crystal & symmetry & system & theory & remark & total magnetic moment per atom [μ_B/atom] & measured \\
\hline
MnFeNi$_2$ intermetallic & No. 119 & - & LDA & - & 1.79 & - \\
NiAs-type chromium antimonide (11$\bar{2}$0) & - & 4.0 Å thin film & PBEsol & - & 1.51 & - \\
TiCr3Fe4S8 & P-3m1 & - & PBE & not the ground state; doubtful & 1.25 & - \\
Co$_2$PtCu intermetallic & No. 47 & - & PBEsol & - & 0.94 & - \\
manganese nickel aluminum silicide MnNiAlSi & No. 216 & (1 1 0) surface plane, 8.0 Å thin film & PBE & - & 0.36 & - \\
Co (cobalt) & No. 225 & - & PBEsol & - & 1.63 & saturation moment per atom = 1.7 μB (fcc, bulk phase value) \\
hafnium titanium vanadium oxide HfTi$_2$VO$_8$ & No. 10 & - & r2SCAN & - & 0.08 & - \\
titanium vanadium oxide TiVO$_4$ & No. 119 & - & PBE & - & 0.16 & - \\
iron aluminum gallium fluoride FeAlGaF$_9$ & No. 156 & - & PBE+U & - & 0.42 & - \\
FeGe2 & I4/mcm & (101) surface, 7.5 Å film & PBE & not the ground state & 0.47 & - \\
tolbachite (copper(II) chloride) & - & freestanding sheet, layer count 3 & PBE+D4 & - & 0.33 & - \\
Fe$_3$Co intermetallic & No. 65 & (0 1 0) surface plane, 5.9 Å thin film & PBE & - & 2.38 & - \\
isoferroplatinum (Pt$_3$Fe) & - & (1 1 1) surface plane, 8.9 Å thin film & vdW-DF-cx & not the ground state; doubtful & 1.02 & - \\
Co$_2$B (dicobalt boride) & No. 140 & (1 0 1) surface plane, 6.4 Å thin film & optB88-vdW & - & 0.67 & - \\
fcc iron (0 0 1) & - & 3.5 Å thin film & PBEsol & not the ground state & 2.77 & - \\
YMnSi & P4/nmm & - & r2SCAN & - & 0.65 & - \\